| crystal | symmetry | functional | result |
|---|---|---|---|
| Gd₃CuO₆ | P1̄ | harmonic phonons (r2SCAN+U+rVV10, with PBEsol's Born charges) | lowest optical phonon frequency at Γ from r2SCAN+U (negative if imaginary) 76 cm^-1; highest zone-centre mode frequency from r²SCAN+U, neglecting LO–TO splitting 641 cm^-1; r2SCAN+U frequency of the lowest cell-doubling zone-boundary phonon (imaginary modes listed as negative) -32 cm^-1; frequency of the most unstable phonon mode from r²SCAN+U (negative, or 0 if all modes are stable) -32 cm^-1; maximum phonon frequency (r2SCAN+U) 658 cm^-1 |
| V₃MoO₆ | R3 | harmonic phonons (r2SCAN+U, with PBEsol+U's Born charges) | lowest optical phonon frequency at Γ from r2SCAN+U (negative if imaginary) 205 cm^-1; highest zone-centre mode frequency from r²SCAN+U, neglecting LO–TO splitting 655 cm^-1; r2SCAN+U frequency of the lowest cell-doubling zone-boundary phonon (imaginary modes listed as negative) 79 cm^-1; maximum phonon frequency (r2SCAN+U) 671 cm^-1; average phonon frequency (r2SCAN+U) 368 cm^-1; ratio of upper to lower edge of the lowest phonon band gap (r2SCAN+U, 1 if no gap) 1.02 |
| InV₃O₉ | C2/c | r2SCAN+U, harmonic | lowest optical phonon frequency at Γ from r2SCAN+U (negative if imaginary) 30 cm^-1; highest zone-centre mode frequency from r²SCAN+U, neglecting LO–TO splitting 1034 cm^-1; r2SCAN+U frequency of the lowest cell-doubling zone-boundary phonon (imaginary modes listed as negative) 15 cm^-1; maximum phonon frequency (r2SCAN+U) 1044 cm^-1 |